DFT results

Compound, Symmetry, Case, Theory, Remark, Principal ¹⁷⁷Hf hyperfine value (smallest in size) [MHz], Principal ¹⁷⁷Hf hyperfine value (middle in size) [MHz], Principal ¹⁷⁷Hf hyperfine value (largest in size) [MHz]
monoclinic HfO₂, P2₁/c, "Zr_Hf–Oᵢ, charge +1, spin 1/2, about C1 symmetry, nucleus: Hf with 8 O at 2.04 to 2.78 Å, 2.78 Å from the atom with the most spin", hybrid DFT (HSE06), this charge is never the stable one; the isotropic part lacks core polarization, 2.38, 3.29, 8.15